Simulation summary

Task: estimate the r²SCAN+rVV10//rev-vdW-DF2 result for RuCp2 adsorbed on Ru(10-11) (remark: the same calculation in rev-vdW-DF2 missed its lab check on binding energies).
Answer: ΔG<sub>ads</sub> (harmonic approximation, 300 °C, 10 Pa) -0.19 eV and ΔG<sub>ads</sub> (harmonic approximation, 400 °C, 10 Pa) 0.06 eV

Task: estimate the rev-vdW-DF2 result for NO/Ti<sub>5</sub>Si<sub>3</sub>(0001) with mixed Si/Ti termination (remark: this method missed its lab check on binding energies; the program warned about an electronic state).
Answer: ΔG<sub>ads</sub> (harmonic approximation, 200 °C, 10 Pa) -3.51 eV, ΔG<sub>ads</sub> (harmonic approximation, 300 °C, 10 Pa) -3.25 eV and ΔG<sub>ads</sub> (harmonic approximation, 400 °C, 10 Pa) -3.00 eV

Q: What does optB88-vdW//rev-vdW-DF2 give for Al(N(CH3)2)2(EtCp) adsorbed on Al-terminated NiAl(100) (remark: the same calculation in rev-vdW-DF2 missed its lab check on binding energies; an adsorbate's ring lies on the surface, and has nearly left its metal; some starts fell apart, so it may be short-lived)?
A: The ΔG<sub>ads</sub> (harmonic approximation, 200 °C, 10 Pa) is -2.56 eV, the ΔG<sub>ads</sub> (harmonic approximation, 300 °C, 10 Pa) is -2.17 eV and the ΔG<sub>ads</sub> (harmonic approximation, 400 °C, 10 Pa) is -1.79 eV.

Q: What does rev-vdW-DF2 give for ring adsorbate cyclo[C(CH<sub>3</sub>)(SiCl<sub>3</sub>)CHCHCHCH] on ScSi(010) (Sc/Si-terminated, c < a < b) (remark: this method missed its lab check on binding energies; some starts fell apart, so it may be short-lived)?
A: The ΔG<sub>ads</sub> (harmonic approximation, 200 °C, 10 Pa) is -0.08 eV, the ΔG<sub>ads</sub> (harmonic approximation, 300 °C, 10 Pa) is 0.21 eV and the ΔG<sub>ads</sub> (harmonic approximation, 400 °C, 10 Pa) is 0.50 eV.

Task: estimate the r²SCAN+rVV10//rev-vdW-DF2 result for CH<sub>3</sub>CHCH<sub>2</sub> adsorbate on Al/Cu-terminated θ-phase CuAl<sub>2</sub>(101) (remark: the same calculation in rev-vdW-DF2 missed its lab check on binding energies).
Answer: ΔG<sub>ads</sub> (harmonic approximation, 200 °C, 10 Pa) 0.79 eV, ΔG<sub>ads</sub> (harmonic approximation, 300 °C, 10 Pa) 1.05 eV and ΔG<sub>ads</sub> (harmonic approximation, 400 °C, 10 Pa) 1.31 eV

Q: What does rev-vdW-DF2 give for cyclo[C(CH3)CH2CH2CH2CH] adsorbed on Si-terminated HfSi(210) (axes b < c < a) (remark: this method missed its lab check on binding energies)?
A: The ΔG<sub>ads</sub> (harmonic approximation, 200 °C, 10 Pa) is 0.35 eV, the ΔG<sub>ads</sub> (harmonic approximation, 300 °C, 10 Pa) is 0.61 eV and the ΔG<sub>ads</sub> (harmonic approximation, 400 °C, 10 Pa) is 0.86 eV.

Q: What does RPBE//rev-vdW-DF2 give for MoOI<sub>3</sub> adsorbed on the Si-terminated Mo<sub>5</sub>Si<sub>3</sub>(110) surface (remark: the same calculation in rev-vdW-DF2 missed its lab check on binding energies)?
A: The ΔG<sub>ads</sub> (harmonic approximation, 200 °C, 10 Pa) is -0.47 eV, the ΔG<sub>ads</sub> (harmonic approximation, 300 °C, 10 Pa) is -0.14 eV and the ΔG<sub>ads</sub> (harmonic approximation, 400 °C, 10 Pa) is 0.18 eV.

Q: What does r²SCAN+rVV10//rev-vdW-DF2 give for CHCCHCO adsorbed on Rh(100) (remark: the same calculation in rev-vdW-DF2 missed its lab check on binding energies)?
A: The ΔG<sub>ads</sub> (harmonic approximation, 200 °C, 10 Pa) is -3.55 eV, the ΔG<sub>ads</sub> (harmonic approximation, 300 °C, 10 Pa) is -3.25 eV and the ΔG<sub>ads</sub> (harmonic approximation, 400 °C, 10 Pa) is -2.94 eV.